Calculated properties

r2SCAN+rVV10, with independent particles predicts that tetragonal Hg2In6MgP5S4 in I-4m2 has a thin-film extinction coefficient (k) at λ = 193 nm of 2.08, a thin-film refractive index (n) at λ = 193 nm of 1.72 and a film thickness required to reach an optical density of 3 at 193 nm of 52 nm.
r2SCAN meta-GGA gives hexagonal BCLi in P63/mmc a bulk modulus K of 159 GPa.
DD-r2SCANH with spin-orbit coupling predicts that tetragonal MgAl2Se4 (magnesium aluminum selenide) in I-4 has a DD-r²SCANH direct–fundamental gap difference E_g,dir − E_g of 0.02 eV.
r2SCAN meta-GGA predicts that Cs2GaAlSe4 in C2 has a net magnetic moment μ of 0.00 μ_B/atom.
DD-r2SCANH with spin-orbit coupling gives tetragonal Cu2ZnBr4 (copper zinc bromide) in I-42m a DD-r²SCANH direct–fundamental gap difference E_g,dir − E_g of 0.00 eV.
r2SCAN+rVV10 predicts that rhombohedral BaGa3Ge15In5Sr3 in R3 has a formation energy of -0.29 eV per atom.
Meep, on r2SCAN+rVV10 gives rhombohedral VWReB6 (vanadium tungsten rhenium boride) in R-3m a wire-grid polarizer extinction ratio at 248 nm of 40.1 dB and a wire grid polarizer transmission (248 nm) of 41 %.
r2SCAN meta-GGA predicts that hexagonal LuAgMgTe3 (lutetium silver magnesium telluride) in P63mc has a volume per atom of 31.9 Å3/atom.
r2SCAN with the coupling to phonons gives orthorhombic CNY3 in Imm2 (spin-orbit: if heavy) an electronic heat capacity coefficient calculated with r2SCAN, after any correction for spin-orbit interaction of 4.65 mJ/(mol K²).
HSE06 hybrid DFT gives α-PbO2-type GeO2 a calculated E_g^dir of 3.98 eV. Experiment gives GeO2 (rutile, P42/mnm) a band gap of 4.68 eV.
r2SCAN+U predicts that orthorhombic Cu2MgHfO4 (copper magnesium hafnium oxide) in Pnnm has a volume per atom of 12.5 Å3/atom.
Boltzmann equation in r2SCAN+U gives monoclinic BiErO12V2W2 in P21 (temperature: 300) (remark: without scattering by spins) an average κ_lat (r2SCAN+U, 300 K) of 3.33 W/(m K), a smallest principal value of the lattice thermal conductivity tensor at room temperature from the Boltzmann transport equation with r²SCAN+U of 2.64 W/(m K) and a ratio of κ_ph along the most conductive direction to that along the least conductive (300 K, Boltzmann equation, r²SCAN+U) of 1.59.
DFT (PBEsol) gives tetragonal BiGeO2Sc2 in P4/nmm a calculated energy gap of 0.00 eV.
DFT (PBEsol) predicts that a (110) slab of tetragonal La2YMg2 intermetallic in I4/mmm has a specific surface energy of 0.90 J m⁻².
r2SCAN meta-GGA predicts that a (0001) slab of hexagonal Er3Ru4Al12 intermetallic in P63/mmc has a specific surface energy of 1.81 J m⁻².
r2SCAN meta-GGA gives a (11-20) slab of rhombohedral GaN4PSi in R3 (remark: may be polar) a specific surface energy of 2.27 J m⁻².